bare Ni(111), ordered monolayer of the thiol C2H6S (R-SH → RS* + ½ H2, R = ethyl), 5.5 molecules per nm², 2 per cell by optB88-vdW on rev-vdW-DF2 geometries (remark: this kind of calculation missed its lab check; such changes were mostly too negative; noisy by about 0.05 eV) → change in work function on coating -1.67 eV